- H loss from Si2H6* to give SiH3SiH2* and H* on the Si-terminated (110) facet of Mo3Si already carrying 17.7 F adatoms per nm², periodic surface cell of 1.35 square nanometres: RPBE//rev-vdW-DF2 (remark: the surface itself rearranges; the layer rearranges into a higher form than its reference, and a lower one may exist; an adsorbed state may be short-lived) activation barrier for the back reaction starting from separately adsorbed products 1.66 eV
- reaction CH3OH* → CH3* + OH* on Ru(0001) precovered with 5.9 CH3 per nm², periodic surface cell of 1.02 square nanometres: RPBE//rev-vdW-DF2 activation barrier for the back reaction starting from separately adsorbed products 1.96 eV, apparent activation barrier, referenced to the gas-phase reactant 1.67 eV, transition-state energy relative to that on the clean surface, both referenced to the gas phase -0.03 eV
- the reaction TaBr* → Ta* + Br* on Si-terminated TaSi2(10-12) precovered with 3.9 Cl per nm², 1.53 nm² cell: rev-vdW-DF2 (remark: this method missed its lab check on clean surfaces' barriers; an adsorbed state may be short-lived; only an estimate, as no saddle converged) activation barrier for the back reaction starting from separately adsorbed products 0.55 eV
- the reaction CCO* → C2* + O* on Mo(321) precovered with 18.9 O per nm², 1.11 nm² cell: r2SCAN+rVV10//rev-vdW-DF2 (remark: the same calculation in rev-vdW-DF2 missed its lab check on clean surfaces' barriers; the surface itself rearranges; the layer rearranges into a higher form than its reference, and a lower one may exist; an adsorbed state may be short-lived; the layer has a lower arrangement that the search missed; the barrier may be too high, as the path starts above the reactants' lowest state; counts from the reactant's rearranged layer; the top may be too high, as its layer is in a higher form than the reactant's; may include a further rebuilding of the surface) activation barrier for the back reaction starting from separately adsorbed products 2.52 eV
- dissociation of adsorbed WO2Cl2 into adsorbed WO2Cl and Cl on O-covered, Si-terminated tetragonal WSi2(112) (12.9 O nm⁻²), periodic surface cell of 1.24 square nanometres: optB88-vdW//rev-vdW-DF2 (remark: the same calculation in rev-vdW-DF2 missed its lab check on clean surfaces' barriers; the surface itself rearranges; the layer rearranges into a higher form than its reference, and a lower one may exist; may include a further rebuilding of the surface) activation barrier for the back reaction starting from separately adsorbed products 1.89 eV
- HCOOH* → HCO* + OH* on CO-precovered Rh(211) (9.4 CO/nm²), periodic surface cell of 1.07 square nanometres: RPBE//rev-vdW-DF2 activation barrier for the back reaction starting from separately adsorbed products 1.45 eV, apparent activation barrier, referenced to the gas-phase reactant 2.87 eV, transition-state energy relative to that on the clean surface, both referenced to the gas phase 2.35 eV
- reaction SiH4* → SiH3* + H* on Si-terminated tetragonal MoSi2(112) precovered with 3.6 (Cp) per nm², periodic surface cell of 1.65 square nanometres: rev-vdW-DF2 (remark: this method missed its lab check on clean surfaces' barriers; the layer rearranges into a higher form than its reference, and a lower one may exist; the barrier may be too high, as the path starts above the reactants' lowest state; the search may have missed a lower arrangement of the layer) activation barrier for the back reaction starting from separately adsorbed products 1.31 eV
- surface reaction SiH3Cl(ads) → SiH2Cl(ads) + H(ads) on Co/Si-terminated CoSi(100) initially covered with 8.5 Cl adatoms per nm², periodic surface cell of 1.17 square nanometres: RPBE//rev-vdW-DF2 (remark: the surface itself rearranges; the layer rearranges into a higher form than its reference, and a lower one may exist) activation barrier for the back reaction starting from separately adsorbed products 0.56 eV
- reaction cyclo[CCHCHCHCHCH]* → cyclo[CCCHCHCHCH]* + H* on Ru/Si-terminated CsCl-type RuSi(110) precovered with 12.3 Si per nm², periodic surface cell of 0.97 square nanometres: r2SCAN+rVV10//rev-vdW-DF2 (remark: the same calculation in rev-vdW-DF2 missed its lab check on clean surfaces' barriers; the barrier may be too high, as the path starts above the reactants' lowest state; the surface itself rearranges) activation barrier for the back reaction starting from separately adsorbed products 1.45 eV, transition-state energy relative to that on the clean surface, both referenced to the gas phase -0.12 eV
- reaction SiCl4* → SiCl3* + Cl* on Si-terminated PtSi(011) (axes b < a < c) precovered with 5.1 Cl per nm², periodic surface cell of 1.58 square nanometres: rev-vdW-DF2 (remark: this method missed its lab check on clean surfaces' barriers; the surface itself rearranges; the layer rearranges into a higher form than its reference, and a lower one may exist; the barrier may be too high, as the path starts above the reactants' lowest state) activation barrier for the back reaction starting from separately adsorbed products 0.70 eV
- IrH(PF3)4(a) → IrH(PF3)3(a) + PF3(a) on phosphorus-precovered iridium (111) at 5.0 P nm⁻², periodic surface cell of 1.61 square nanometres: r2SCAN+rVV10//rev-vdW-DF2 (remark: the same calculation in rev-vdW-DF2 missed its lab check on clean surfaces' barriers; the surface itself rearranges; the layer rearranges into a higher form than its reference, and a lower one may exist) activation barrier for the back reaction starting from separately adsorbed products 2.32 eV
- reaction SiH2SiH2* → 2 SiH2* on Ni-terminated δ-Ni2Si(100) (axes b < a < c) precovered with 13.4 Si per nm², periodic surface cell of 1.05 square nanometres: RPBE//rev-vdW-DF2 (remark: the barrier may be too high, as the path starts above the reactants' lowest state; the saddle has no imaginary mode on a rigid slab) activation barrier for the back reaction starting from separately adsorbed products 1.10 eV, transition-state energy relative to that on the clean surface, both referenced to the gas phase 1.81 eV